PBE0 predicts that the H_i-C_O associate in monoclinic Ga2O3 (remark: C_O–H_i(+5) may not be converged; the host may rearrange around C_O–H_i(+5)) has an Eb (positive means attraction) for C_O⁴⁺ + H_i⁺ -> (C_O-H_i)⁵⁺ of -1.36 eV.